Computed values

compound & symmetry & system & method & remark & ionization potential [eV] & experimental value \\
\hline
InB2P3 & Imm2 & (100)-oriented surface, t_film = 6.8 Å & PBEsol+D3(BJ) & - & 5.32 & - \\
MnBi2Se2Te2 & R3m & atomically thin sheet, layer number N = 1 & vdW-DF & doubtful & 4.58 & - \\
keatite (SiO2) & - & (001)-oriented surface, t_film = 4.6 Å & DFT (PBEsol) & - & 6.58 & SiO2 (amorphous): ionisation energy = 9.4 eV \\
chalcopyrite ZnGeP2 & - & (110)-oriented surface, t_film = 3.9 Å & DFT (LDA) & - & 5.88 & - \\
ZnSiN2 & P3m1 & (11-20)-oriented surface, t_film = 9.1 Å & PBE+D3 & - & 5.11 & - \\
PbCdSSe & R3m & (11-20)-oriented surface, t_film = 8.0 Å & HSE06@PBE & - & 5.39 & - \\
Rh2O3(II)-type In2O3 & - & (010)-oriented surface, t_film = 8.3 Å & r2SCAN+D3(BJ)-ATM & - & 6.54 & In2O3 (Ia-3): ionisation energy = 8.15 eV \\
AgBiPCl & - & atomically thin sheet, with +1% equibiaxial strain applied in the sheet plane & BLYP & doubtful & 3.69 & - \\
ordered Hf0.5Zr0.25Ti0.25NBr & Fmm2 & atomically thin sheet, layer number N = 1 & PBE+D3(BJ) & doubtful & 6.38 & - \\
Ga3P2Sb & Imm2 & (010)-oriented surface, t_film = 12.2 Å & hybrid DFT (HSE06) & - & 4.93 & - \\
ordered SnS1.5Se0.5 & Cm & atomically thin sheet, 2L & PBE+D3(BJ) & doubtful & 6.12 & - \\
InN & F-43m & (110)-oriented surface, t_film = 5.4 Å & DFT (r2SCAN) & - & 5.27 & - \\
ScSbSe2Te & R3m & sheet, 2 layers & LAK & doubtful & 3.60 & - \\
AgGaNBr & R3m & (11-20) surface, 10.0 Å film & DFT (LDA) & - & 6.46 & - \\
LiCaN & Pnma & (010)-oriented surface, t_film = 7.3 Å & PBEsol+D3 & - & 3.07 & - \\
ZrSiC2 & R3m & (11-20)-oriented surface, t_film = 8.2 Å & DFT (PBEsol) & - & 3.72 & - \\
ordered HgS0.2Se0.8 & R3m & (11-20)-oriented surface, t_film = 8.6 Å & DFT (LDA) & - & 5.50 & - \\
ordered Sn0.25Si0.75 & P2/m & (100)-oriented surface, slab thickness 22.8 Å, H-passivated & DFT (LDA) & - & 4.42 & - \\
WSSe & P-3m1 & atomically thin sheet, 2L & DFT (PBE) & - & 4.40 & - \\
Ga2TeSe & R3m & sheet, 3 layers & PBE+D3(BJ) & doubtful & 4.45 & - \\
alpha-PbF2 & Pnma & (001)-oriented surface, t_film = 3.9 Å & HSE06@PBE & - & 7.85 & - \\
SrCdZnAs2 & P3m1 & (11-20)-oriented surface, t_film = 4.3 Å & DFT (PBE) & - & 4.34 & - \\
Ta2O5 & Cmmm & (010)-oriented surface, t_film = 13.0 Å & DFT (PBE) & - & 5.58 & - \\
In2GaN3 & Cmc21 & (100)-oriented surface, t_film = 10.4 Å & DFT (PBE) & - & 5.16 & - \\